[DFT (r2SCAN)] Pb3HfZr2Se9 (space group P3m1), 2 GPa: atomic volume = 29 Å3/atom
[DFT (r2SCAN)] AlScO3 (space group Pm-3m): formation energy = -3.2 eV atom⁻¹
[DFT (LDA)] NaMoO3 (space group R-3c): DOS near E_F (about ±0.2 eV) = 0.215 states/eV per atom
[DFT (PBE)] Pb3Ge7 (space group Cm): DOS near E_F (about ±0.2 eV) = 0.121 states/eV per atom
[DFT (PBE)] YMn2Al2 (space group Imma): largest on-site spin moment = 0.000 Bohr magnetons
[MEAM (force field)] MnFe2Ni9 (space group Cmmm), +1.5% biaxial strain in the (100) plane: ΔE vs. the undeformed cell = 5.065 meV atom⁻¹, average in-plane stress (tensile positive) = 4.736 GPa
[HSE06@PBE] K3TaO8 (space group I-42m): calculated band gap = 5.6 eV
[DFT (LDA)] Pt2GeSi (space group Pmc21), +1.5% uniaxial strain along [010], other dimensions held: average nearest-neighbor distance ⟨d_NN⟩ = 2.435 Å, min. Si–1NN distance = 2.400 Å, longest center-to-vertex distance in the Si coordination polyhedron = 2.950 Å